Calculated properties

[HSE06-D3(BJ)//r2SCAN+rVV10 with a CCSD(T) cluster correction] amorphous SiO₂ with 4.1 × 10¹⁴ Si-CH₃ groups/cm², etch step (*O)3Si(CH3) + HF(g) → (*O)2SiF(CH3) + *OH (HF breaking the Si-O back bond), scission of the 1.62 Å bond at the Si with starting bonds Si-O 1.62, 1.64, 1.67 Å and Si-C 1.85 Å, in-plane cell area 1.45 nm² (remark: r2SCAN+rVV10 missed its lab check on barriers; may include the release of crowding strain; one patch of a glass that a learned potential made; one site of one small amorphous model): activation barrier relative to the adsorbed reactants = 1.28 eV, E_TS (relative to separated reactants) = 0.93 eV, back-reaction barrier = 1.00 eV